[r2SCAN meta-GGA] K₂LiVO₄ (C2/m): calculated density = 2.77 g/cm^3, energy relative to competing phases = -13 meV atom⁻¹, cohesive energy = 4.86 eV atom⁻¹
[r2SCAN meta-GGA] Ag (Fm-3m): calculated density = 10.36 g/cm^3, energy relative to competing phases = 2 meV atom⁻¹, cohesive energy = 2.87 eV atom⁻¹, DOS at the Fermi level = 0.26 per eV per atom [experimental value: density 10.5 g/cm³ (bulk), cohesive energy 2.97 eV per atom (sublimation energy)]
[r2SCAN meta-GGA] HfGe₂O₆ (P3̄1m): calculated density = 7.50 g/cm^3, cohesive energy = 5.93 eV atom⁻¹
[r2SCAN meta-GGA] Hg4Ti2Te3S (P3m1), no spin: calculated density = 8.22 g/cm^3, cohesive energy = 2.67 eV atom⁻¹, DOS at the Fermi level = 0.364 per eV per atom
[r2SCAN meta-GGA] SiB₂O₅ (P2₁2₁2₁): calculated density = 3.10 g/cm^3, energy relative to competing phases = 81 meV atom⁻¹, cohesive energy = 6.55 eV atom⁻¹
[r²SCAN+rVV10] Cs2InRhTe2Se2 (R-3m): calculated density = 6.13 g/cm^3, energy relative to competing phases = 92 meV atom⁻¹, cohesive energy = 3.42 eV atom⁻¹
[r²SCAN+rVV10] GaGeSe (R3̄m): calculated density = 5.09 g/cm^3, energy relative to competing phases = 8 meV atom⁻¹, cohesive energy = 3.71 eV atom⁻¹
[r²SCAN+rVV10] InGaHf₂Se₆ (P3m1): calculated density = 6.53 g/cm^3, energy relative to competing phases = 19 meV atom⁻¹, cohesive energy = 4.70 eV atom⁻¹
[r2SCAN meta-GGA] MgS (P4mm): calculated density = 2.56 g/cm^3, energy relative to competing phases = 56 meV atom⁻¹, cohesive energy = 3.95 eV atom⁻¹ [experimental value: MgS (Fm-3m): cohesive energy 185 kcal/mol (six-coordinate structure); MgS (cubic, Fm-3m): density 2.68 g/cm³ (theoretical density)]
[r2SCAN meta-GGA] Co₃Ir₅ (Amm2): calculated density = 17.91 g/cm^3, cohesive energy = 6.18 eV atom⁻¹, DOS at the Fermi level = 0.909 per eV per atom
[r2SCAN meta-GGA] Zr₃PS₄ (P6₃/mmc): calculated density = 3.95 g/cm^3, energy relative to competing phases = 40 meV atom⁻¹, cohesive energy = 5.73 eV atom⁻¹, DOS at the Fermi level = 0.29 per eV per atom
[r²SCAN+rVV10] B₂AsPS₆ (R3): calculated density = 2.69 g/cm^3, energy relative to competing phases = 56 meV atom⁻¹, cohesive energy = 4.07 eV atom⁻¹
[BEEF-vdW] YPt (P6₃/mmc): calculated density = 9.75 g/cm^3, energy relative to competing phases = 85 meV atom⁻¹, DOS at the Fermi level = 0.44 per eV per atom
[r2SCAN meta-GGA] Mg₃Al₂P₄ (P4̄2m): calculated density = 2.19 g/cm^3, energy relative to competing phases = 193 meV atom⁻¹, cohesive energy = 3.47 eV atom⁻¹
[r²SCAN+rVV10] InNbO₂ (P6̄m2): calculated density = 7.41 g/cm^3, cohesive energy = 5.88 eV atom⁻¹, DOS at the Fermi level = 0.227 per eV per atom
[r²SCAN+rVV10] Ba₃Pd₂Te (Cmmm): calculated density = 5.73 g/cm^3, energy relative to competing phases = 140 meV atom⁻¹, cohesive energy = 3.95 eV atom⁻¹, DOS at the Fermi level = 0.18 per eV per atom
[r2SCAN meta-GGA] Li₃Ta₈Ir₈Al₃Sn₃Ge₂ (R3m): calculated density = 13.00 g/cm^3, energy relative to competing phases = 15 meV atom⁻¹, cohesive energy = 6.37 eV atom⁻¹
[r2SCAN meta-GGA] K₂Hf(AsO₄)₂ (P3̄): calculated density = 3.98 g/cm^3, energy relative to competing phases = -7 meV atom⁻¹, cohesive energy = 5.01 eV atom⁻¹
[r2SCAN meta-GGA] Ba₂Ti₅O₉ (P4/mmm): calculated density = 5.56 g/cm^3, energy relative to competing phases = 41 meV atom⁻¹, cohesive energy = 6.46 eV atom⁻¹, DOS at the Fermi level = 0.24 per eV per atom
[r²SCAN+rVV10] RhPt2 (I4/mmm): calculated density = 18.51 g/cm^3, energy relative to competing phases = -3 meV atom⁻¹, cohesive energy = 6.05 eV atom⁻¹, DOS at the Fermi level = 1.07 per eV per atom
[r2SCAN meta-GGA] palladium(IV) oxide (PdO₂) (C2/m): calculated density = 6.72 g/cm^3, energy relative to competing phases = 15 meV atom⁻¹, cohesive energy = 3.69 eV atom⁻¹ [experimental value: PdO2 (rutile, P42/mnm): density 7.44 g/cm³ (powder, pycnometric)]
[r2SCAN meta-GGA] Sr₂TaN₃ (C2/c): calculated density = 6.20 g/cm^3, energy relative to competing phases = -156 meV atom⁻¹, cohesive energy = 5.68 eV atom⁻¹
[r2SCAN meta-GGA] Mg3In36CrN40 (Pm), no spin: calculated density = 6.51 g/cm^3, cohesive energy = 3.73 eV atom⁻¹
[r2SCAN meta-GGA] PrAlO3 (Pbcm): calculated density = 5.75 g/cm^3, energy relative to competing phases = 199 meV atom⁻¹
[r2SCAN meta-GGA] cubic pyrochlore cadmium niobate: calculated density = 6.19 g/cm^3, cohesive energy = 5.52 eV atom⁻¹ [experimental value: density 6.28 g/cm³ (cubic, 298 K)]
[r2SCAN meta-GGA] tetragonal strontium magnesium tungstate: calculated density = 6.44 g/cm^3, energy relative to competing phases = -55 meV atom⁻¹, cohesive energy = 6.05 eV atom⁻¹
[r2SCAN meta-GGA] TiBeSi (Pnma): calculated density = 3.83 g/cm^3, energy relative to competing phases = -37 meV atom⁻¹, cohesive energy = 4.97 eV atom⁻¹, DOS at the Fermi level = 0.28 per eV per atom
[r2SCAN meta-GGA] SmNiGe (Pnma): calculated density = 8.46 g/cm^3, DOS at the Fermi level = 0.72 per eV per atom
[r2SCAN meta-GGA] Mn₄VN₅ (P6₃/mmc): calculated density = 6.26 g/cm^3, energy relative to competing phases = 52 meV atom⁻¹, cohesive energy = 4.84 eV atom⁻¹, DOS at the Fermi level = 0.28 per eV per atom
[r2SCAN meta-GGA] Sr₃Y₂Mo₃O₆N₆ (Ia3̄): calculated density = 4.94 g/cm^3, energy relative to competing phases = 12 meV atom⁻¹, cohesive energy = 5.87 eV atom⁻¹
[r2SCAN meta-GGA] Ti₈Al₂Sn₃N₄ (Pm): calculated density = 5.82 g/cm^3, energy relative to competing phases = 26 meV atom⁻¹, cohesive energy = 5.47 eV atom⁻¹, DOS at the Fermi level = 0.37 per eV per atom
[r2SCAN meta-GGA] CrV2O5 (Cmcm): calculated density = 4.44 g/cm^3, energy relative to competing phases = 49 meV atom⁻¹, cohesive energy = 5.93 eV atom⁻¹, DOS at the Fermi level = 0.20 per eV per atom